In₂Ta₃S₆ (R32)
functional: r²SCAN
S quadrupolar coupling magnitude: 3.83 MHz
highest pure quadrupole resonance frequency of sulfur: 2.02 MHz

HfTi₃C₂Sb₂ (P3m1)
functional: r²SCAN
number of electrons in occupied 5d states per Hf atom: 3.1
number of electrons in occupied 3d states per Ti atom: 2.9
band center ε_3d − EF of occupied Ti states: -2.52 eV
number of electrons in occupied 2p states per C atom: 3.4
band center ε_2p − EF of occupied C states: -3.62 eV
number of electrons in occupied 5s states per Sb atom: 1.6